Computed values

With PBEsol on HSE06 geometries, we obtain for the (V_{O} + Ti_{Zr}) complex in monoclinic zirconium(IV) oxide in P2₁/c, monoclinic (charge -1, spin 1/2, on the O site with 3 Zr at a mean 2.09 Å, about C1 symmetry, nucleus: Zr with 6 O at 2.04 to 2.29 Å, 3.36 Å from the atom with the most spin) (remark: hardly checked against measurements for such a metal; the isotropic part lacks core polarization) a ⁹¹Zr anisotropic hyperfine coupling constant b (A∥ = a + 2b) of -1.30 MHz.